Calculated properties

crystal	system	method	remark	quadrupole coupling C_Q of ¹¹⁵In [MHz]	field-gradient asymmetry η
amorphous InGaZnO4 cooled from the melt at 3 K/ps	In atom (bonded to 5 O; 2.79 Å from the defect) at an O vacancy holding one H (charge +1; as H on metal; the missing O was bonded to 2 In, 1 Ga and 1 Zn; nearest metals In at 2.1 Å, Zn at 2.2 Å, Ga at 2.2 Å, In at 2.8 Å and Ga at 3.3 Å)	r²SCAN	such values missed their lab check, which had only other elements; a learned potential made the glass; includes a lasting rearrangement of the glass	-310	0.23